Relaxed structures from a DFT study of an In vacancy near the interface of HfO2 on In-terminated InAs(001)

They can include metastable forms and reference structures, such as a clean host or a free molecule. Learned potentials proposed many of the starting structures, and made any amorphous part.

A periodic cell (As40H2Hf42In47O95, net moment 1 μB), relaxed in r2SCAN:
226
Lattice="12.2171 0 0 0 12.2171 0 -0.5656 0.4822 28.2393" pbc="T T T"
O 0.906 0.717 0.061
In 5.899 3.233 0.173
In 12.071 2.773 0.256
In 8.581 6.871 0.414
In 9.281 11.885 0.43
In 2.88 0.099 0.746
In 2.775 6.547 0.753
As 10.643 7.988 1.57
As 1.247 4.633 1.707
As 7.298 4.905 1.701
As 10.37 1.607 1.812
As 7.362 10.785 1.796
As 4.604 1.667 1.919
As 4.571 8.014 1.869
As 1.323 10.622 2.022
In 11.962 6.299 3.138
In 8.836 3.305 3.173
In 3.054 3.357 3.246
In 12.021 0.113 3.288
In 9.005 9.257 3.256
In 5.988 0.11 3.456
In 5.817 6.258 3.457
In 2.971 9.259 3.538
As 1.465 1.664 4.633
As 10.364 4.849 4.668
As 1.335 7.643 4.834
As 7.424 1.827 4.903
As 7.449 7.827 4.858
As 10.519 10.807 4.858
As 4.097 5.005 5.001
As 4.455 10.86 5.011
In 12.059 3.275 5.826
In 8.717 12.158 6.165
In 5.733 3.405 6.325
In 2.823 0.193 6.389
In 8.911 6.28 6.39
In 12.088 9.229 6.387
In 5.865 9.205 6.529
As 4.165 7.578 7.675
As 4.317 1.768 7.893
As 7.359 4.793 7.908
As 10.505 7.746 7.906
As 1.361 10.817 7.9
As 7.448 10.817 8.005
As 11.084 2.286 8.144
As 0.636 4.127 8.207
In 2.98 9.216 9.341
In 5.833 0.203 9.384
In 8.995 3.373 9.399
In 5.779 6.401 9.358
In 2.763 3.153 9.531
In 9.028 9.244 9.502
In -0.089 12.375 9.456
In 11.89 6.251 9.591
As 7.473 1.728 10.77
As 4.268 4.849 10.943
As 4.418 10.792 10.934
As 1.344 7.818 10.982
As 7.382 7.773 11.008
As 10.653 10.745 10.952
As 1.321 1.616 11.101
As 10.318 4.84 11.139
In 8.928 12.262 12.182
In 5.966 3.326 12.26
In 11.899 3.199 12.445
In 2.897 12.275 12.464
In 2.771 6.325 12.623
In 5.961 9.358 12.578
In 8.823 6.339 12.701
In -0.016 9.334 12.722
As 4.538 1.678 13.68
As 10.197 1.671 13.754
As 7.734 10.785 13.94
As 1.238 4.602 14.043
As 7.28 4.681 14.142
As 10.563 7.683 14.186
As 4.283 7.961 14.151
As 1.5 11.016 14.267
In 6.03 12.351 15.128
In 3.094 3.16 15.229
In 11.817 0.425 15.317
In 8.509 2.73 15.509
In 11.508 5.557 15.52
In 5.558 6.108 15.491
In 9.418 9.433 15.756
In 3.235 9.708 15.949
O 10.061 4.142 16.132
O 3.89 4.913 16.071
O 11.065 10.804 16.056
O 5.158 10.811 16.224
O 6.696 1.698 16.459
O 2.718 1.704 16.602
O -0.15 2.004 16.784
H 8.172 9.344 16.945
O 9.418 1.703 17.198
O 1.565 9.244 17.321
O 5.607 6.34 17.65
O 10.878 8.363 17.575
O 11.781 5.376 17.692
O 8.426 6.544 17.657
Hf -0.262 10.117 17.743
Hf 10.703 3.228 17.828
O 4.131 9.054 17.814
Hf 1.451 1.698 18.02
Hf 3.861 5.291 18.078
Hf 5.684 10.368 18.176
Hf 5.839 1.822 18.283
O 4.688 3.362 18.298
O 0.787 11.944 18.281
Hf 10.231 6.723 18.507
O 7.53 11.404 18.534
O 4.906 12.292 18.492
O 2.27 3.917 18.556
O 10.118 10.901 18.624
O 2.29 6.541 18.702
Hf 9.079 0.501 18.811
Hf 7.068 6.809 18.996
O 6.906 8.887 19.008
Hf 2.577 8.676 19.086
O 0.103 3.091 19.202
O 9.745 4.6 19.156
O 7.551 2.035 19.283
Hf 0.759 5.166 19.441
O 2.588 1.282 19.676
O 10.027 2.13 19.653
O 0.459 9.623 19.68
Hf 8.638 9.964 19.727
O 2.897 10.593 19.755
O 9.022 7.784 19.866
O 11.756 6.873 19.975
O 4.354 5.109 20.057
O 7.228 5.079 20.078
Hf 3.452 3.222 20.242
O 4.343 7.907 20.18
O 5.333 10.459 20.24
Hf 8.466 3.51 20.33
O 5.035 1.905 20.425
Hf 1.223 11.513 20.396
Hf 4.235 12.13 20.457
O 11.723 12.529 20.567
O 8.99 11.855 20.758
O 2.131 4.925 20.992
Hf 11.538 2.382 21.104
O 1.842 7.869 21.114
O 10.223 9.542 21.241
Hf -0.057 8.424 21.272
O -0.295 4.543 21.387
Hf 3.461 6.515 21.415
O 6.879 7.309 21.475
Hf 5.614 8.909 21.492
O 7.674 9.769 21.695
O 1.243 2.531 21.808
O 2.647 12.176 21.828
O 5.81 12.357 21.887
O 9.725 3.238 21.997
O 6.971 3.295 22.03
O 8.879 5.855 22.038
Hf 8.876 7.96 22.013
Hf 10.574 11.517 22.084
O 0.405 10.464 22.166
O 3.729 2.936 22.283
Hf 6.902 5.313 22.332
O 4.998 5.623 22.515
Hf 5.506 1.973 22.586
O 10.857 7.448 22.646
O 11.201 1.172 22.711
Hf 10.564 5.106 22.807
O 4.224 8.073 22.771
Hf 1.416 4.477 22.886
Hf 7.162 11.417 23.135
Hf 2.318 1.461 23.22
O 5.589 10.121 23.224
O 2.734 5.886 23.322
O 9.044 12.268 23.422
O 0.088 5.654 23.831
Hf 9.849 1.956 23.98
O 8.608 8.063 23.975
O 10.846 10.625 24.039
O 4.085 1.062 24.084
O 6.699 1.069 24.071
O 11.114 3.522 24.123
O 1.881 3.166 24.317
O 6.857 5.358 24.346
O 1.02 0.43 24.354
Hf 4.536 6.151 24.433
Hf 0.733 10.595 24.363
Hf 4.273 9.268 24.549
O 9.833 5.745 24.676
O 0.393 8.589 24.683
O 2.751 10.59 24.707
Hf 10.6 7.836 24.801
O 8.395 3.038 24.872
O 7.763 10.539 24.943
O 5.769 7.827 25.057
O 3.203 7.66 25.253
O 4.144 4.545 25.43
O 10.646 0.96 25.529
Hf 9.614 11.215 25.638
Hf 11.589 4.814 25.716
Hf 7.482 8.596 25.717
Hf 7.01 1.834 25.924
Hf 8.265 4.885 25.88
O 9.72 9.146 26.039
O 5.058 10.451 26.047
Hf 3.924 12.263 25.988
Hf 1.362 7.369 26.087
O 1.378 5.338 26.179
O 11.535 6.827 26.247
Hf 0.348 0.995 26.303
Hf 2.539 3.665 26.287
O 0.224 11.105 26.315
O 2.431 1.442 26.489
O 8.213 0.493 26.624
O 0.269 3.118 26.574
O 8.097 6.767 26.61
O 5.281 1.29 26.678
O 6.92 3.648 26.953
O 10.035 4.35 26.962
H 2.908 6.718 27.4
O 1.026 8.455 27.723
O 6.927 8.917 27.655
O 10.092 11.2 27.654
O 3.512 11.495 27.848
O 3.365 4.039 27.994
In -0.417 9.999 28.142
In 5.172 10.101 28.214

A periodic cell (As40H2Hf42In47O95, charge +1), relaxed in r2SCAN:
226
Lattice="12.2171 0 0 0 12.2171 0 -0.5656 0.4822 28.2393" pbc="T T T"
O 0.889 0.678 0.06
In 11.998 2.715 0.23
In 5.874 3.139 0.213
In 8.547 6.842 0.444
In 9.266 11.848 0.468
In 2.835 0.046 0.789
In 2.753 6.509 0.766
As 10.615 7.925 1.649
As 1.193 4.585 1.667
As 7.26 4.848 1.753
As 7.325 10.754 1.83
As 10.351 1.568 1.858
As 4.516 8.018 1.876
As 4.547 1.588 2.035
As 1.294 10.575 2.08
In 2.81 3.184 3.241
In 8.786 3.233 3.25
In 11.861 6.123 3.163
In 8.958 9.232 3.301
In 5.827 6.335 3.431
In 11.972 12.266 3.351
In 2.937 9.223 3.594
In 5.923 12.188 3.578
As 1.35 1.597 4.796
As 10.408 4.657 4.787
As 7.389 1.708 4.921
As 4.142 4.815 4.914
As 1.312 7.502 4.867
As 7.408 7.8 4.942
As 10.439 10.774 4.891
As 4.488 10.613 5.213
In 12.016 3.146 6.246
In 8.937 6.201 6.335
In 2.891 0.131 6.38
In 8.948 0.141 6.406
In 5.827 3.281 6.401
As 2.808 6.295 6.444
In 12.003 9.181 6.35
In 5.903 8.952 6.883
As 1.308 4.785 7.746
As 1.325 10.784 7.837
As 4.321 1.73 7.915
As 10.511 1.701 7.871
As 7.332 4.84 7.908
As 10.424 7.765 7.895
As 7.485 10.823 7.992
In 5.829 6.764 9.085
In 8.963 3.299 9.324
In 5.907 0.203 9.364
In 2.884 3.372 9.413
In 12.015 6.334 9.394
In 12.026 12.357 9.384
In 9.032 9.324 9.545
In 2.682 9.552 9.696
As 1.31 1.755 10.837
As 7.449 1.771 10.802
As 4.389 5.087 10.786
As 10.449 4.821 10.908
As 7.41 7.812 11.004
As 10.679 10.768 11.009
As 4.488 10.873 10.996
As 1.297 7.814 11.053
In 5.978 3.472 12.195
In 8.925 12.303 12.196
In 2.841 0.24 12.371
In 11.938 3.22 12.365
In 2.848 6.343 12.613
In 8.929 6.297 12.558
In 6.016 9.36 12.64
In -0.022 9.405 12.807
As 4.545 1.784 13.605
As 10.232 1.726 13.72
As 1.266 4.615 13.991
As 7.76 10.83 13.971
As 7.343 4.731 14.098
As 10.58 7.664 14.152
As 4.302 7.987 14.171
As 1.538 11.124 14.225
In 6.009 12.403 15.089
In 3.107 3.19 15.23
In 11.808 0.457 15.312
In 8.524 2.752 15.49
In 11.538 5.55 15.506
In 5.605 6.13 15.495
In 9.475 9.379 15.81
In 3.245 9.766 15.945
O 11.099 10.807 16.03
O 10.077 4.156 16.12
O 3.928 4.934 16.061
O 5.15 10.867 16.209
O 6.685 1.737 16.427
O 2.74 1.729 16.598
O -0.132 2.021 16.78
H 8.136 9.333 16.892
O 9.431 1.713 17.173
O 1.581 9.28 17.3
O 10.872 8.379 17.539
O 5.624 6.359 17.648
O 11.794 5.382 17.679
O 8.433 6.557 17.651
Hf -0.239 10.15 17.739
Hf 10.715 3.241 17.824
O 4.143 9.079 17.803
Hf 1.471 1.719 18.021
Hf 3.874 5.312 18.074
Hf 5.692 10.392 18.169
Hf 5.849 1.837 18.27
O 4.705 3.383 18.305
O 0.793 11.961 18.281
O 2.285 3.933 18.546
Hf 10.239 6.731 18.494
O 7.538 11.419 18.516
O 4.912 12.309 18.491
O 10.12 10.899 18.598
O 2.297 6.558 18.691
Hf 9.091 0.509 18.791
Hf 7.082 6.825 19.003
O 6.916 8.904 19
O 9.751 4.613 19.145
Hf 2.592 8.691 19.079
O 0.115 3.103 19.201
O 7.564 2.046 19.26
Hf 0.772 5.173 19.44
O 10.037 2.139 19.635
O 2.606 1.311 19.677
O 0.468 9.625 19.671
Hf 8.641 9.977 19.728
O 2.902 10.609 19.748
O 9.028 7.787 19.862
O 11.76 6.88 19.958
O 4.364 5.139 20.052
O 7.235 5.087 20.08
Hf 3.482 3.238 20.235
O 4.337 7.93 20.182
O 5.343 10.474 20.234
Hf 8.471 3.519 20.32
O 5.058 1.914 20.424
Hf 1.226 11.511 20.411
Hf 4.243 12.146 20.457
O 11.731 12.532 20.569
O 9.007 11.862 20.733
O 2.142 4.92 20.991
Hf 11.538 2.384 21.104
O 1.839 7.868 21.113
O 10.223 9.544 21.235
Hf -0.059 8.423 21.265
O -0.292 4.553 21.39
Hf 3.461 6.527 21.422
O 6.876 7.318 21.471
Hf 5.612 8.922 21.496
O 7.674 9.781 21.703
O 1.226 2.529 21.833
O 2.649 12.181 21.827
O 5.807 12.361 21.905
O 9.725 3.243 21.987
O 6.973 3.297 22.034
O 8.876 5.862 22.048
Hf 8.874 7.966 22.016
Hf 10.566 11.517 22.084
O 0.402 10.459 22.167
O 3.729 2.924 22.28
Hf 6.9 5.314 22.335
O 4.996 5.625 22.524
Hf 5.509 1.976 22.6
O 10.858 7.448 22.646
O 11.183 1.171 22.709
Hf 10.558 5.1 22.811
O 4.22 8.077 22.776
Hf 1.415 4.474 22.886
Hf 2.313 1.456 23.231
O 5.579 10.118 23.236
Hf 7.147 11.415 23.17
O 2.73 5.888 23.327
O 9.029 12.261 23.411
O 0.082 5.64 23.843
Hf 9.839 1.942 23.989
O 8.604 8.055 23.982
O 10.833 10.613 24.043
O 4.08 1.063 24.104
O 6.685 1.058 24.104
O 11.095 3.512 24.129
O 1.004 0.416 24.349
O 1.882 3.167 24.323
O 6.855 5.345 24.355
Hf 4.528 6.146 24.444
Hf 0.721 10.582 24.367
Hf 4.264 9.265 24.561
O 9.822 5.733 24.689
O 0.389 8.575 24.696
O 2.739 10.582 24.721
Hf 10.598 7.821 24.804
O 8.382 3.016 24.897
O 7.763 10.527 24.969
O 5.765 7.824 25.066
O 3.198 7.653 25.27
O 10.629 0.941 25.537
O 4.129 4.552 25.458
Hf 11.581 4.799 25.722
Hf 7.483 8.575 25.733
Hf 9.616 11.193 25.664
Hf 8.247 4.869 25.89
Hf 7.01 1.817 25.959
Hf 3.919 12.271 26.005
Hf 1.353 7.354 26.095
O 9.719 9.121 26.054
O 5.048 10.455 26.059
O 1.367 5.322 26.201
Hf 0.343 0.977 26.302
Hf 2.53 3.65 26.297
O 11.529 6.811 26.254
O 0.195 11.084 26.321
O 2.415 1.429 26.476
O 0.253 3.096 26.578
O 8.079 6.744 26.64
O 8.206 0.468 26.665
O 5.268 1.302 26.723
O 6.914 3.63 26.99
O 10.027 4.323 26.973
H 2.907 6.685 27.424
O 1.011 8.426 27.746
O 6.911 8.895 27.674
O 10.075 11.154 27.691
O 3.494 11.492 27.865
O 3.351 3.953 28.027
In -0.426 9.971 28.163
In 5.169 10.105 28.215

A periodic cell (As40H2Hf42In47O95, charge +1), relaxed in r2SCAN:
226
Lattice="12.2171 0 0 0 12.2171 0 -0.5656 0.4822 28.2393" pbc="T T T"
In 5.747 9.567 0.008
O 0.903 0.677 0.064
In 11.968 2.728 0.2
In 5.909 3.305 0.181
In 8.617 6.855 0.442
In 9.28 11.849 0.443
In 2.861 0.024 0.749
In 2.817 6.543 0.783
As 1.155 4.679 1.657
As 7.373 4.867 1.738
As 10.682 7.946 1.653
As 10.395 1.545 1.845
As 7.343 10.763 1.803
As 4.619 1.634 1.902
As 4.645 7.806 2.069
As 1.331 10.582 2.083
In 2.661 2.976 2.935
In 8.884 3.24 3.215
In 11.91 6.214 3.286
In 8.984 9.239 3.268
In 12.007 0.063 3.368
In 6 0.091 3.481
In 2.978 9.179 3.548
In 5.852 5.89 3.704
As 1.318 1.715 4.817
As 10.374 4.755 4.83
As 7.423 7.761 4.839
As 7.435 1.778 4.874
As 10.413 10.825 4.876
As 1.337 7.642 5.008
As 4.396 10.871 4.984
In 5.836 3.684 5.913
In 12.015 3.312 6.299
In 8.934 0.205 6.399
In 2.892 0.286 6.408
As 2.801 6.173 6.396
In 8.939 6.342 6.425
In 5.912 9.27 6.394
In 12.008 9.352 6.405
As 4.425 2.016 7.678
As 7.327 4.816 7.84
As 4.167 7.741 7.831
As 10.521 1.751 7.859
As 1.26 4.949 7.915
As 10.458 7.87 7.93
As 1.337 10.921 7.863
As 7.398 10.869 7.934
In 5.815 0.326 9.258
In 8.931 3.298 9.297
In 11.99 0.168 9.395
In 2.852 3.333 9.359
In 5.796 6.294 9.412
In 2.788 9.371 9.445
In 11.941 6.438 9.547
In 8.934 9.344 9.501
As 1.274 1.773 10.84
As 7.414 1.764 10.775
As 10.362 4.84 10.932
As 4.404 10.908 10.856
As 4.261 4.866 11.008
As 7.329 7.818 10.979
As 10.613 10.765 10.972
As 1.308 7.902 11.082
In 8.886 12.3 12.179
In 5.959 3.344 12.312
In 2.799 12.412 12.321
In 11.897 3.246 12.361
In 8.853 6.318 12.578
In 5.92 9.433 12.553
In 2.763 6.371 12.666
In -0.058 9.424 12.789
As 4.481 1.69 13.656
As 10.203 1.719 13.71
As 7.718 10.804 13.934
As 1.22 4.613 14.018
As 7.321 4.716 14.127
As 10.543 7.671 14.144
As 4.284 8.007 14.155
As 1.506 11.123 14.219
In 5.997 12.369 15.104
In 3.081 3.183 15.232
In 11.791 0.457 15.305
In 8.516 2.737 15.502
In 11.496 5.558 15.513
In 5.577 6.136 15.481
In 9.447 9.387 15.791
In 3.23 9.755 15.946
O 11.075 10.81 16.04
O 10.059 4.146 16.136
O 3.905 4.933 16.055
O 5.145 10.834 16.224
O 6.688 1.714 16.43
O 2.733 1.726 16.61
O -0.139 2.015 16.78
H 8.137 9.365 16.908
O 9.432 1.696 17.183
O 1.574 9.274 17.303
O 10.872 8.371 17.547
O 5.619 6.352 17.641
O 11.788 5.377 17.686
O 8.435 6.551 17.654
Hf -0.253 10.139 17.738
Hf 10.712 3.23 17.829
O 4.137 9.061 17.809
Hf 1.461 1.706 18.025
Hf 3.871 5.304 18.07
Hf 5.688 10.374 18.176
Hf 5.849 1.828 18.27
O 4.704 3.375 18.3
O 0.79 11.952 18.287
Hf 10.239 6.725 18.503
O 7.536 11.408 18.535
O 4.915 12.298 18.492
O 2.285 3.927 18.551
O 10.121 10.894 18.618
O 2.297 6.55 18.696
Hf 9.088 0.501 18.802
Hf 7.078 6.814 18.996
O 6.915 8.891 19.008
Hf 2.589 8.683 19.08
O 0.115 3.094 19.205
O 9.753 4.605 19.154
O 7.564 2.04 19.262
Hf 0.772 5.165 19.441
O 10.037 2.13 19.644
O 2.605 1.303 19.681
O 0.468 9.618 19.673
Hf 8.64 9.968 19.736
O 2.903 10.602 19.747
O 9.029 7.784 19.868
O 4.368 5.131 20.049
O 11.762 6.873 19.966
O 7.24 5.082 20.082
Hf 3.483 3.23 20.231
O 4.34 7.92 20.187
O 5.34 10.463 20.241
Hf 8.477 3.508 20.325
O 5.06 1.907 20.421
Hf 1.228 11.503 20.407
Hf 4.244 12.137 20.456
O 11.731 12.523 20.575
O 9.004 11.856 20.755
O 2.147 4.91 20.993
Hf 11.543 2.375 21.11
O 1.844 7.859 21.119
O 10.227 9.538 21.246
Hf -0.052 8.417 21.268
O -0.284 4.545 21.39
Hf 3.467 6.515 21.42
O 6.883 7.31 21.477
Hf 5.617 8.912 21.499
O 7.677 9.771 21.706
O 1.23 2.521 21.84
O 2.654 12.172 21.829
O 5.814 12.353 21.9
O 9.735 3.236 21.994
O 6.981 3.29 22.028
O 8.887 5.856 22.05
Hf 8.883 7.958 22.021
Hf 10.576 11.509 22.091
O 0.411 10.453 22.172
O 3.736 2.912 22.281
Hf 6.908 5.31 22.322
O 5.004 5.609 22.521
Hf 5.52 1.969 22.592
O 11.195 1.162 22.716
O 10.867 7.445 22.654
Hf 10.571 5.095 22.81
O 4.233 8.06 22.781
Hf 1.426 4.461 22.888
Hf 2.331 1.449 23.23
O 5.589 10.112 23.24
Hf 7.16 11.408 23.157
O 2.742 5.873 23.328
O 9.047 12.247 23.439
O 0.097 5.637 23.839
Hf 9.858 1.939 23.999
O 8.613 8.051 23.986
O 4.091 1.044 24.111
O 6.704 1.063 24.086
O 11.117 3.509 24.131
O 10.854 10.605 24.053
O 1.897 3.158 24.334
O 6.874 5.344 24.346
Hf 4.537 6.135 24.439
Hf 0.741 10.579 24.37
O 1.032 12.631 24.362
Hf 4.279 9.247 24.564
O 9.844 5.734 24.689
O 0.405 8.576 24.71
O 2.76 10.573 24.723
Hf 10.61 7.823 24.809
O 8.402 3.019 24.889
O 7.764 10.523 24.966
O 5.778 7.805 25.068
O 3.207 7.64 25.27
O 10.656 0.941 25.545
O 4.155 4.533 25.452
Hf 9.619 11.192 25.65
Hf 11.609 4.804 25.715
Hf 7.489 8.574 25.733
Hf 7.013 1.817 25.945
Hf 8.259 4.876 25.867
Hf 3.934 12.234 26.002
Hf 1.369 7.363 26.115
O 9.72 9.122 26.053
O 5.06 10.412 26.077
O 1.393 5.328 26.194
Hf 0.362 0.975 26.309
Hf 2.549 3.651 26.302
O 11.547 6.813 26.261
O 0.238 11.087 26.33
O 2.448 1.414 26.52
O 8.23 0.483 26.643
O 0.282 3.105 26.589
O 8.106 6.745 26.636
O 5.298 1.238 26.706
O 6.911 3.643 26.951
O 10.052 4.319 26.967
H 2.932 6.709 27.427
O 6.935 8.881 27.686
O 10.093 11.157 27.675
O 1.044 8.442 27.767
O 3.518 11.432 27.878
O 3.364 4.051 28.019
In -0.398 9.995 28.17

A periodic cell (As40H2Hf42In47O95, charge +1), relaxed in r2SCAN:
226
Lattice="12.2171 0 0 0 12.2171 0 -0.5656 0.4822 28.2393" pbc="T T T"
In 11.809 3.178 0.335
In 5.934 3.271 0.268
In 8.543 6.888 0.387
In 3.083 0.266 0.549
In 9.302 11.917 0.462
In 2.69 6.719 0.812
As 10.542 8.062 1.508
As 1.178 4.802 1.795
As 7.378 4.903 1.768
As 4.688 8.007 1.804
As 7.33 10.87 1.787
As 10.456 1.61 1.861
As 4.538 1.746 2.067
As 1.072 10.272 2.499
In 11.764 6.424 3.146
In 8.968 9.301 3.243
In 8.967 3.361 3.303
In 2.857 3.398 3.388
In 11.974 0.149 3.524
In 6.077 0.206 3.516
In 5.877 6.283 3.486
In 3.434 9.535 3.462
As 1.111 8.396 4.209
As 10.529 4.832 4.849
As 1.337 1.778 4.853
As 7.472 1.891 4.933
As 7.458 7.873 4.881
As 10.265 10.941 4.905
As 4.174 4.999 5.043
As 4.634 11.01 5.175
In 11.981 9.453 6.279
In 2.845 0.292 6.435
In 5.801 3.399 6.38
In 8.959 6.316 6.381
In 8.903 0.286 6.503
In -0.073 3.387 6.463
In 5.978 9.237 6.643
As 4.195 7.601 7.643
As 1.554 5.083 7.652
As 10.579 7.82 7.838
As 10.574 1.764 7.887
As 7.405 4.842 7.919
As 1.382 10.836 7.859
As 4.364 1.813 7.952
As 7.51 10.877 8.044
In 2.743 3.442 9.344
In 2.956 9.233 9.349
In 5.86 0.206 9.439
In 9.009 3.311 9.354
In -0.084 6.296 9.393
In 5.793 6.431 9.371
In -0.16 12.356 9.388
In 9.087 9.279 9.503
As 1.318 1.749 10.848
As 7.477 1.759 10.808
As 10.473 4.864 10.906
As 4.414 10.799 10.93
As 4.319 4.882 10.963
As 7.432 7.8 10.983
As 1.362 7.864 10.994
As 10.7 10.741 10.99
In 8.959 12.294 12.189
In 5.982 3.358 12.294
In 2.826 12.387 12.329
In 11.947 3.236 12.357
In 8.942 6.304 12.572
In 2.813 6.361 12.619
In 5.979 9.367 12.581
In 0.02 9.369 12.769
As 4.516 1.682 13.634
As 10.251 1.725 13.715
As 7.745 10.813 13.929
As 1.264 4.616 14.004
As 7.356 4.715 14.11
As 10.6 7.666 14.149
As 4.32 7.968 14.163
As 1.542 11.088 14.217
In 6.006 12.368 15.109
In 3.103 3.163 15.215
In 11.827 0.441 15.299
In 8.529 2.745 15.488
In 11.536 5.543 15.506
In 5.604 6.103 15.495
In 9.429 9.434 15.708
In 3.249 9.732 15.932
O 11.092 10.796 16.011
O 10.082 4.146 16.125
O 3.934 4.897 16.065
O 5.16 10.83 16.221
O 6.683 1.708 16.438
O 2.74 1.715 16.602
O -0.136 1.999 16.784
H 8.207 9.292 16.916
O 9.424 1.71 17.166
O 1.584 9.251 17.289
O 8.43 6.522 17.643
O 10.9 8.344 17.554
O 11.795 5.356 17.686
O 5.617 6.331 17.654
Hf -0.254 10.105 17.71
Hf 10.715 3.225 17.823
O 4.138 9.055 17.803
Hf 1.467 1.696 18.015
Hf 3.875 5.277 18.075
Hf 5.684 10.37 18.173
Hf 5.841 1.813 18.27
O 4.693 3.352 18.316
O 0.802 11.935 18.267
Hf 10.238 6.707 18.48
O 7.534 11.392 18.482
O 4.904 12.289 18.508
O 2.279 3.904 18.557
O 10.123 10.884 18.57
O 2.3 6.529 18.7
Hf 9.083 0.486 18.764
Hf 7.084 6.801 18.994
O 6.91 8.879 18.99
Hf 2.586 8.671 19.068
O 0.11 3.084 19.209
O 9.748 4.585 19.153
O 7.554 2.019 19.265
Hf 0.767 5.154 19.44
O 10.03 2.112 19.636
O 2.589 1.271 19.683
O 0.471 9.609 19.651
Hf 8.646 9.95 19.692
O 9.024 7.758 19.848
O 2.91 10.578 19.767
O 11.754 6.851 19.959
O 4.355 5.103 20.06
O 7.234 5.058 20.077
O 4.34 7.907 20.179
O 5.353 10.461 20.244
Hf 3.453 3.215 20.251
Hf 8.475 3.483 20.319
O 5.034 1.901 20.449
Hf 1.223 11.503 20.368
Hf 4.237 12.123 20.473
O 11.724 12.525 20.547
O 8.997 11.83 20.683
O 2.131 4.906 20.998
Hf 11.542 2.358 21.101
O 1.833 7.852 21.105
Hf -0.066 8.404 21.24
O 10.229 9.523 21.193
O -0.292 4.53 21.407
Hf 3.451 6.51 21.406
O 6.884 7.298 21.449
Hf 5.62 8.904 21.487
O 7.685 9.759 21.691
O 1.245 2.526 21.814
O 2.626 12.168 21.84
O 5.783 12.346 21.927
O 9.734 3.203 22
O 6.975 3.277 22.029
O 8.88 5.836 22.048
Hf 8.883 7.953 21.997
Hf 10.547 11.507 22.039
O 0.398 10.451 22.139
O 3.711 2.92 22.316
Hf 6.896 5.302 22.289
O 4.998 5.624 22.508
Hf 5.504 1.97 22.602
O 10.86 7.429 22.639
O 11.249 1.14 22.726
Hf 10.56 5.079 22.817
O 4.206 8.06 22.766
Hf 1.418 4.456 22.898
Hf 2.291 1.446 23.221
O 5.592 10.086 23.23
Hf 7.157 11.406 23.175
O 2.733 5.865 23.323
O 9.015 12.311 23.295
O 0.084 5.617 23.857
O 10.777 10.572 23.948
Hf 9.835 1.919 23.956
O 8.602 8.027 23.962
O 4.053 1.047 24.108
O 6.683 1.06 24.106
O 11.104 3.489 24.151
O 6.847 5.332 24.328
Hf 0.675 10.544 24.293
O 1.813 3.135 24.372
Hf 4.535 6.139 24.423
Hf 4.242 9.231 24.532
O 1.083 12.613 24.461
O 9.831 5.712 24.694
O 0.387 8.553 24.677
O 2.696 10.521 24.725
Hf 10.593 7.8 24.802
O 8.415 3.008 24.917
O 7.819 10.551 24.942
O 5.754 7.815 25.045
O 3.187 7.614 25.275
O 4.155 4.517 25.416
O 10.642 0.937 25.515
Hf 11.6 4.757 25.722
Hf 7.485 8.609 25.676
Hf 9.728 11.165 25.713
Hf 8.201 4.891 25.845
Hf 3.928 12.225 25.938
Hf 7.023 1.799 25.965
O 9.7 9.091 26.039
O 5.06 10.464 25.988
Hf 1.341 7.364 26.12
O -0.094 11.02 26.135
O 1.358 5.282 26.222
O 11.548 6.781 26.247
Hf 0.337 0.959 26.317
Hf 2.588 3.674 26.306
O 2.451 1.474 26.591
O 8.034 6.757 26.596
O 8.249 0.467 26.652
O 5.289 1.205 26.691
O 0.162 3.004 26.819
O 6.903 3.63 26.973
O 10.012 4.444 27.01
H 2.804 6.708 27.483
O 6.927 8.949 27.614
O 1.025 8.574 27.701
O 10.102 11.177 27.75
O 3.506 11.431 27.829
O 3.419 4.032 28.009
In 5.234 10.147 28.166
In -0.222 10.287 28.194
O 0.565 12.523 28.211
